First-principles data

vitreous InGaZnO$_{4}$, reaction Zn-O + HBr → Zn-Br + H-O of one molecule with one Zn-O bond, for cleavage of one typical 1.98 Å bond between the Zn under attack (bound to 4 O) and the departing O (bound to 3 Zn and 1 In, at 86°, 109° and 114° to that bond); r2SCAN+rVV10 (remark: this method missed its lab check on reaction energies; a learned potential made the glass; other bonds change too; the search is unsure in glasses with a metal; the molecule falls apart with no barrier; the attacked bond doesn't fully break; includes a lasting rearrangement of the glass); Gibbs free energy of reaction at 25 °C with each gas at 1 bar: 1.72 eV; Gibbs free energy of reaction at 400 °C with each gas at 1 bar: 2.33 eV; Gibbs free energy of reaction at 900 °C with each gas at 1 bar: 3.12 eV
hydrogenated amorphous Si network (H$_{12}$Si$_{108}$) in which 10% of the atoms are H, reaction Si-H + CH3OH → Si-OCH3 + H2 of one molecule with one Si-H bond, d(Si–H) = 1.49 Å for a single typical bond, attacked Si: 1 H, 3 Si, leaving H: 1 Si; r2SCAN+rVV10 (remark: this method missed its lab check on reaction energies; a learned potential made the glass; some cells of the glass have a lower form); ΔG of reaction with the byproduct outgassed at 25 °C, 1 bar per gas: 0.00 eV; ΔG of reaction with the byproduct outgassed at 400 °C, 1 bar per gas: 0.23 eV; ΔG of reaction with the byproduct outgassed at 900 °C, 1 bar per gas: 0.49 eV
vitreous SrTiO$_{3}$, reaction Ti-O + H2 → Ti-H + H-O of one molecule with one Ti-O bond, for cleavage of one typical 1.99 Å bond between the Ti under attack (bound to 5 O) and the departing O (bound to 2 Ti and 2 Sr, at 86°, 97° and 101° to that bond); r2SCAN+rVV10 (remark: this method missed its lab check on reaction energies; a learned potential made the glass; other bonds change too; the search is unsure in glasses with a metal; reducing the cations instead may be far more favourable); Gibbs free energy of reaction at 25 °C with each gas at 1 bar: 1.73 eV; Gibbs free energy of reaction at 400 °C with each gas at 1 bar: 2.22 eV; Gibbs free energy of reaction at 900 °C with each gas at 1 bar: 2.88 eV
vitreous Ta$_{3}$N$_{5}$, reaction Ta-N + HBr → Ta-Br + H-N of one molecule with one Ta-N bond, single reaction site picked for a low TS: breaking bond 2.06 Å, first shell of attacked Ta 6 N, first shell of leaving N 3 Ta, angles to the bond at leaving atom 103° and 119°; r2SCAN+rVV10 (remark: this method missed its lab check on reaction energies; a learned potential made the glass; other bonds change too; the search is unsure in glasses with a metal; the molecule falls apart with no barrier; the attacked bond doesn't fully break); Gibbs free energy of reaction at 25 °C with each gas at 1 bar: 0.53 eV; Gibbs free energy of reaction at 400 °C with each gas at 1 bar: 1.15 eV; Gibbs free energy of reaction at 900 °C with each gas at 1 bar: 1.96 eV
standard-density a-SiO$_{2}$ network prepared by the bond-switch technique, reaction Si-O + HCl → Si-Cl + H-O of one molecule with one Si-O bond, single reaction site picked for a low TS: breaking bond 1.62 Å, first shell of attacked Si 4 O, first shell of leaving O 2 Si, angle at leaving atom 122°; r2SCAN+rVV10 (remark: this method missed its lab check on reaction energies; the glass is a bond-switching model; the attacked bond doesn't fully break); Gibbs free energy of reaction at 25 °C with each gas at 1 bar: 0.75 eV; Gibbs free energy of reaction at 400 °C with each gas at 1 bar: 1.35 eV; Gibbs free energy of reaction at 900 °C with each gas at 1 bar: 2.11 eV
amorphous GeS2, reaction S-S + HBr → S-Br + H-S of one molecule with one S-S bond, at one 2.06 Å bond picked for a low product, with the attacked S bonded to 1 S and 1 Ge, and the leaving S to 1 S and 1 Ge at an angle of 114° to the bond; r2SCAN+rVV10 (remark: this method missed its lab check on reaction energies; a learned potential made the glass); Gibbs free energy of reaction at 25 °C with each gas at 1 bar: -0.13 eV; Gibbs free energy of reaction at 400 °C with each gas at 1 bar: 0.40 eV; Gibbs free energy of reaction at 900 °C with each gas at 1 bar: 1.08 eV
amorphous Si4O5N2, reaction Si-N + H2 → Si-H + H-N of one molecule with one Si-N bond, at one 1.71 Å bond picked as typical, with the attacked Si bonded to 1 O and 3 N, and the leaving N to 3 Si at angles of 113° and 119° to the bond; r2SCAN+rVV10 (remark: this method missed its lab check on reaction energies; a learned potential made the glass; the attacked bond doesn't fully break); Gibbs free energy of reaction at 25 °C with each gas at 1 bar: 2.50 eV; Gibbs free energy of reaction at 400 °C with each gas at 1 bar: 3.01 eV; Gibbs free energy of reaction at 900 °C with each gas at 1 bar: 3.71 eV
vitreous GeSe$_{2}$, reaction Ge-Se + HCl → Ge-Cl + H-Se of one molecule with one Ge-Se bond, single reaction site picked for a low TS: breaking bond 2.44 Å, first shell of attacked Ge 2 Se, first shell of leaving Se 2 Ge, angle at leaving atom 94°; r2SCAN+rVV10 (remark: this method missed its lab check on reaction energies; a learned potential made the glass; the attacked bond doesn't fully break); Gibbs free energy of reaction at 25 °C with each gas at 1 bar: 0.34 eV; Gibbs free energy of reaction at 400 °C with each gas at 1 bar: 0.84 eV; Gibbs free energy of reaction at 900 °C with each gas at 1 bar: 1.47 eV